* Au₂Ag₈In (space group #12), (110) face, 7.9 Å thick: r2SCAN+rVV10+SOC (remark: doubtful: it includes the strain energy of another functional's geometry) specific surface energy 1.32 J/m²
* MgPtPd₄ (space group #65), (010) face, 5.8 Å thick: r2SCAN+SOC (remark: doubtful: it includes the strain energy of another functional's geometry) specific surface energy 1.67 J/m²
* Mg3IrCu (space group Cmcm), (001) surface, 8.9 Å film: r2SCAN+SOC (remark: doubtful: it includes the strain energy of another functional's geometry) specific surface energy 1.20 J/m²
* CoCuSn₄ (space group #166), (112̄0) face, 4.4 Å thick: r2SCAN+rVV10 specific surface energy 0.94 J/m²
* CoAu₃Al₆ (space group #156), (112̄0) face, 6.3 Å thick: LDA (remark: doubtful: it includes the strain energy of another functional's geometry) specific surface energy 1.35 J/m²
* Mg3Ge2 (space group P43212), (101) surface, 9.9 Å film: LDA (remark: doubtful: it includes the strain energy of another functional's geometry) specific surface energy 0.76 J/m²
* La₄Cu₂O (space group #139), (100) face, 7.4 Å thick: r2SCAN+rVV10 specific surface energy 1.07 J/m²
* Ru₅Pt₂ (space group #71), (010) face, 5.7 Å thick: GGA-PBEsol specific surface energy 3.11 J/m²